{"formula": "monoclinic U2As", "sg": "No. 11", "xc": "DFT-r2SCAN", "band center ε_4p − EF of occupied As states [eV]": -3.50}
{"formula": "InZrTe2", "sg": "R3m", "xc": "r2SCAN+rVV10", "band center ε_5s − EF of occupied Te states [eV]": -11.82, "number of electrons in occupied 5p states per Te atom": 4.4, "band center ε_5p − EF of occupied Te states [eV]": -3.43}
{"formula": "tetragonal Ga2GeTe4", "sg": "No. 121", "xc": "r2SCAN+rVV10", "band center ε_4p − EF of occupied Ge states [eV]": -3.86, "number of electrons in occupied 5s states per Te atom": 1.7, "band center ε_5s − EF of occupied Te states [eV]": -11.86, "number of electrons in occupied 5p states per Te atom": 4.2, "band center ε_5p − EF of occupied Te states [eV]": -3.41}
{"formula": "hexagonal YbAuBi", "sg": "No. 186", "xc": "r2SCAN+rVV10", "band center ε_6s − EF of occupied Bi states [eV]": -12.00, "number of electrons in occupied 6p states per Bi atom": 3.6, "band center ε_6p − EF of occupied Bi states [eV]": -3.68}
{"formula": "NdTe2Se", "sg": "Cmcm", "xc": "r2SCAN+rVV10", "band center ε_4p − EF of occupied Se states [eV]": -2.74}
{"formula": "monoclinic Ag4SbTe4", "sg": "No. 12", "xc": "r2SCAN+rVV10", "band center ε_5s − EF of occupied Te states [eV]": -11.22, "number of electrons in occupied 5p states per Te atom": 4.5, "band center ε_5p − EF of occupied Te states [eV]": -2.71}
{"formula": "tetragonal La2Ni3RuP4", "sg": "No. 115", "xc": "DFT-r2SCAN", "band center ε_4d − EF of occupied Ru states [eV]": -2.82, "number of electrons in occupied 3p states per P atom": 3.6, "band center ε_3p − EF of occupied P states [eV]": -4.49}
{"formula": "monoclinic Hf2Cr4Ge3C3", "sg": "No. 15", "xc": "DFT-r2SCAN", "band center ε_4p − EF of occupied Ge states [eV]": -4.03, "number of electrons in occupied 2p states per C atom": 3.3, "band center ε_2p − EF of occupied C states [eV]": -4.52}
{"formula": "monoclinic Y2V4Al3C3", "sg": "No. 15", "xc": "DFT-r2SCAN", "band center ε_2p − EF of occupied C states [eV]": -3.77}
{"formula": "orthorhombic AgSnGeS4", "sg": "No. 74", "xc": "DFT-r2SCAN", "band center ε_4s − EF of occupied Ge states [eV]": -7.82, "number of electrons in occupied 4p states per Ge atom": 2.0, "number of electrons in occupied 3p states per S atom": 4.6, "band center ε_3p − EF of occupied S states [eV]": -3.79}
{"formula": "tetragonal GaSnBi2", "sg": "No. 123", "xc": "r2SCAN+rVV10", "band center ε_5p − EF of occupied Sn states [eV]": -3.29, "number of electrons in occupied 6s states per Bi atom": 1.9, "band center ε_6s − EF of occupied Bi states [eV]": -10.79, "number of electrons in occupied 6p states per Bi atom": 3.0, "band center ε_6p − EF of occupied Bi states [eV]": -3.02}
{"formula": "Sn4Te3Se", "sg": "Cmmm", "xc": "r2SCAN+rVV10", "band center ε_5p − EF of occupied Te states [eV]": -3.40, "number of electrons in occupied 4p states per Se atom": 4.5, "band center ε_4p − EF of occupied Se states [eV]": -3.53}
{"formula": "La2MnInS5", "sg": "Cmc21", "xc": "DFT-r2SCAN", "band center ε_5s − EF of occupied In states [eV]": -4.78, "number of electrons in occupied 5p states per In atom": 1.3, "number of electrons in occupied 3p states per S atom": 4.7, "band center ε_3p − EF of occupied S states [eV]": -4.03}
{"formula": "cubic SrLa3Sb3", "sg": "No. 198", "xc": "r2SCAN+rVV10", "band center ε_5p − EF of occupied Sb states [eV]": -2.53}
{"formula": "tetragonal BaSn2Te4", "sg": "No. 97", "xc": "r2SCAN+rVV10", "band center ε_5s − EF of occupied Te states [eV]": -11.43, "number of electrons in occupied 5p states per Te atom": 4.5, "band center ε_5p − EF of occupied Te states [eV]": -2.86}
{"formula": "Y8Bi3AsTe4", "sg": "R-3m", "xc": "r2SCAN+rVV10", "band center ε_5p − EF of occupied Te states [eV]": -4.41}
{"formula": "monoclinic La6As2PTe3", "sg": "No. 12", "xc": "r2SCAN+rVV10", "band center ε_5p − EF of occupied Te states [eV]": -3.58}
{"formula": "Sc2GaC", "sg": "C2/c", "xc": "DFT-r2SCAN", "band center ε_2p − EF of occupied C states [eV]": -1.78}
{"formula": "monoclinic TlPdSe", "sg": "No. 12", "xc": "r2SCAN+rVV10", "band center ε_4p − EF of occupied Se states [eV]": -3.22}
{"formula": "orthorhombic ordered BaTe0.5Se1.5", "sg": "No. 71", "xc": "r2SCAN+rVV10", "band center ε_4p − EF of occupied Se states [eV]": -2.56}
{"formula": "monoclinic Rb3Ce2MgSe6", "sg": "No. 12", "xc": "r2SCAN+rVV10", "band center ε_4p − EF of occupied Se states [eV]": -2.03}
{"formula": "rhombohedral HgSnBi2", "sg": "No. 166", "xc": "r2SCAN+rVV10", "band center ε_6s − EF of occupied Bi states [eV]": -10.93, "number of electrons in occupied 6p states per Bi atom": 3.4, "band center ε_6p − EF of occupied Bi states [eV]": -2.70}
{"formula": "monoclinic Ag5SbSe5", "sg": "No. 12", "xc": "DFT-r2SCAN", "band center ε_4p − EF of occupied Se states [eV]": -3.21}
{"formula": "HfZrGeC", "sg": "P-6m2", "xc": "DFT-r2SCAN", "band center ε_4p − EF of occupied Ge states [eV]": -2.85, "number of electrons in occupied 2p states per C atom": 3.3, "band center ε_2p − EF of occupied C states [eV]": -3.52}
{"formula": "rhombohedral SiAsPo3", "sg": "No. 148", "xc": "r2SCAN+rVV10", "band center ε_6p − EF of occupied Po states [eV]": -2.90}
{"formula": "tetragonal MgIn3Bi2", "sg": "No. 141", "xc": "r2SCAN+rVV10", "band center ε_6p − EF of occupied Bi states [eV]": -2.90}
{"formula": "KLa4Te5", "sg": "Immm", "xc": "r2SCAN+rVV10", "band center ε_5s − EF of occupied Te states [eV]": -11.93, "number of electrons in occupied 5p states per Te atom": 4.5, "band center ε_5p − EF of occupied Te states [eV]": -3.62}
{"formula": "Sn4SbTe2Se", "sg": "P2/m", "xc": "r2SCAN+rVV10", "band center ε_5p − EF of occupied Sb states [eV]": -2.91, "number of electrons in occupied 5s states per Te atom": 1.8, "band center ε_5s − EF of occupied Te states [eV]": -11.47, "number of electrons in occupied 5p states per Te atom": 4.3, "band center ε_5p − EF of occupied Te states [eV]": -3.01, "number of electrons in occupied 4p states per Se atom": 4.5}
{"formula": "monoclinic Y6SbP3Se2", "sg": "No. 12", "xc": "DFT-r2SCAN", "band center ε_3p − EF of occupied P states [eV]": -3.30, "number of electrons in occupied 4p states per Se atom": 4.7, "band center ε_4p − EF of occupied Se states [eV]": -4.55}
{"formula": "monoclinic LaAcTh2As4", "sg": "No. 10", "xc": "r2SCAN+rVV10", "band center ε_4p − EF of occupied As states [eV]": -2.82}
{"formula": "monoclinic La4GeSb2Se", "sg": "No. 10", "xc": "r2SCAN+rVV10", "band center ε_4p − EF of occupied Se states [eV]": -3.67}
{"formula": "Ba2Ga2Ge2As", "sg": "C2/m", "xc": "DFT-r2SCAN", "band center ε_4s − EF of occupied Ge states [eV]": -8.83, "number of electrons in occupied 4p states per Ge atom": 3.0, "band center ε_4p − EF of occupied Ge states [eV]": -3.27, "number of electrons in occupied 4s states per As atom": 1.7, "band center ε_4s − EF of occupied As states [eV]": -10.32, "number of electrons in occupied 4p states per As atom": 4.4}